DFT-r2SCAN run on FeB-type TiSi [Pnma, #62], uniaxial [001] strain of -1% finished: electronic DOS in a window of about ±0.2 eV centered on the Fermi energy = 0.269 states/eV per atom, elastic strain energy = 1.441 meV/atom, σ (uniaxial, tension positive) = -2.965 GPa